{"formula": "K4ZnPdS4", "sg": "Pccm", "xc": "DFT-r2SCAN", "volume [Å³ per atom]": 25.7}
{"formula": "In25Se24", "sg": "P-31m, No. 162", "xc": "r2SCAN+rVV10", "volume [Å³ per atom]": 31.2}
{"formula": "Na2TiTeO6", "sg": "R3", "xc": "DFT-r2SCAN", "volume [Å³ per atom]": 12.4}
{"formula": "Zn4Se3Cl2", "sg": "P21, No. 4", "xc": "r2SCAN+rVV10", "volume [Å³ per atom]": 22.9}
{"formula": "ZnInGa2As3Te", "sg": "Cmc21, No. 36", "xc": "DFT-r2SCAN", "volume [Å³ per atom]": 25.6}
{"formula": "NbMoInB2", "sg": "Cmcm, No. 63", "xc": "r2SCAN+rVV10", "volume [Å³ per atom]": 13.8}
{"formula": "Ta4Mo2Re2O23", "sg": "R32, No. 155", "xc": "r2SCAN+rVV10", "volume [Å³ per atom]": 13.8}
{"formula": "Ni12Pd4B", "sg": "Im-3m, No. 229", "xc": "DFT-r2SCAN", "volume [Å³ per atom]": 11.4}
{"formula": "In2WO6", "sg": "P321, No. 150", "xc": "r2SCANh", "volume [Å³ per atom]": 12.2}
{"formula": "Ni3Hg2Al2", "sg": "I4/mmm, No. 139", "xc": "DFT-r2SCAN", "volume [Å³ per atom]": 14.3}
{"formula": "Hf5Ti2N8", "sg": "C2/m", "xc": "DFT-r2SCAN", "volume [Å³ per atom]": 11.6}
{"formula": "TaRh3Al2", "sg": "P4/mmm, No. 123", "xc": "DFT-r2SCAN", "volume [Å³ per atom]": 14.0}